DFT results

Task: estimate the ωB97M-V//r2SCAN+rVV10 result for the etch step (*O)2ZrF2 + HF(g) → (*O)ZrF3···*OH (HF adding across the Zr-O back bond; once the site has reacted with 1 HF; Zr in place of the reacting Si atom; the site also has a dative bond to *OH) on hydroxylated low-cristobalite SiO₂(101) with 4.9 non-geminal silanols per nm² (1.63 nm² slab cell) (remark: r2SCAN+rVV10 missed its lab check on barriers).
Answer: energy barrier from the adsorbed state 0.25 eV, energy of the TS referenced to the separated reactants -0.36 eV and barrier height for the reverse reaction 0.37 eV